Q: What does PET-OMat-S (machine-learned potential) give for BiGaTeO6 (space group P312)?
A: The volume is 13.3 Å³ per atom.